DFT results

With PBE0, we obtain for the In vacancy next to a Hf-on-In substitution in bixbyite indium oxide (Ia-3, #206) (remark: the host may rearrange around Hf_In–v_In(+1)) a (+/2−) defect level above the top of the valence band of 2.14 eV. Calculations on the triclinic C13H13AgN4O3S(-111) surface (P-1, #2) (H (out of C2H) termination above O (out of OH), a half layer of C2H2, H (out of OH), 2 C (out of C2H) and H, from the bulk band edges) with r2SCAN+rVV10 yield an electron affinity χ of 3.5 eV. Calculations on Li on Zn's site in Cu2ZnSiTe2S2 (C2) (in the growth that favours it most) with r2SCAN with HSE06 band edges yield a defect formation energy of the 0 charge state for EF at the valence band edge of 0.78 eV and a defect formation energy of the -1 charge state for EF at the valence band edge of 0.86 eV. Calculations on triclinic arsenic triselenide (P-1, #2) with DFT-HSE06 yield a computed single-layer band gap of 2.66 eV. Calculations on a Nb-on-Ti substitution in triclinic Cs3 Li1 O16 Ti7 (P1, #1) (Wyckoff position 1a (0.28, 0.4, 0.37)) with r2SCAN with HSE06 band edges yield a zero-phonon line (ZPL) for hole capture at q = 0 of 3.80 eV, a Franck-Condon shift dFC for capture of a hole by a center of charge 0 of 0.92 eV, a mean phonon energy of the q → q + 1 hole-capture transition with q = 0 of 77 meV, a Huang–Rhys factor (lower bound) for hole capture in the 0 charge state of 12.0, a ΔEb (classical, nonradiative hole capture, q = 0) of 2.26 eV and a photoluminescence peak energy for radiative recombination of a valence-band hole with the defect in charge state 0 of 2.88 eV. With DFT-r2SCAN, we obtain for the V2CAs MAX phase(10-11) surface (As termination above V and C) a work function of 4.7 eV. With DFT-HSE06, we obtain for an O interstitial defect next to a F interstitial defect in 4H-silicon carbide an association energy for Fermi level at the valence band maximum (energy released on pairing) of 1.18 eV, an association energy for Fermi level in the middle of the gap (energy released on pairing) of 1.23 eV, an association energy for Fermi level at the conduction band minimum (energy released on pairing) of -0.06 eV and an association energy for neutral defects (energy released on pairing) of 1.95 eV. With DFT-r2SCAN, we obtain for the cubic Gd1 Mg3(100) surface (Fm-3m, #225) (2 Mg termination above GdMg and, on the other side, GdMg termination above 2 Mg) a mean surface excess energy per unit area of 0.98 J/m2 and an average isotropic surface stress (positive = tensile) of 1.5 N/m. With DFT-r2SCAN, we obtain for the type-II clathrate germanium(111) surface (6 Ge termination above 3 Ge, from the bulk band edges) an electron affinity χ of 4.3 eV. Measurements on Ge (cubic, Fd-3m) find an electron affinity of 4 eV. Calculations on the tetragonal Ir2 Si2 Y1(101) surface (P4/nmm, #129) (a half layer of Y termination above IrSi) with DFT-r2SCAN yield a surface formation energy of 1.9 J/m2. Calculations on the monoclinic Ag5 Ba2 S6 Y1(10-1) surface (C2/m, #12) (Ag termination above Ag, from the bulk band edges) with DFT-r2SCAN yield a valence band maximum below the vacuum level of 4.6 eV. Calculations on a H interstitial defect next to an Al-on-Si substitution in low quartz (silica) with DFT-r2SCAN (remark: Al_Si–H_i(-2) is lower with its parts further apart) yield an association energy for Al(Si)′ + H(i)′ -> (Al(Si)–H(i))′′ (energy released on pairing) of -1.06 eV.